Computed values

Compound, Symmetry, Case, Functional, Remark, Result
CoNiCu2, R3m, "(11-20) surface, 7.4 Å film", LDA, -, magnetization M 0.55 μ_B/atom
tetragonal Ta₄FeCo, No. 97, "(1 0 0) face, 12.1 Å film", HSE06, doubtful: it includes the strain energy of another functional's geometry, surface energy γ 3.12 J m-2
trigonal RaCa₂As₂, No. 164, "(112̄0) face, 4.9 Å film", HISS, -, calculated direct band gap 1.821 eV
tetragonal Ca₄Pd₂N, No. 139, "(1 0 0) face, 9.3 Å film", PBEsol, -, average nearest-neighbor distance 2.516 Å; film thickness measured between the outermost atomic centers 7.402 Å; shortest interatomic distance 2.308 Å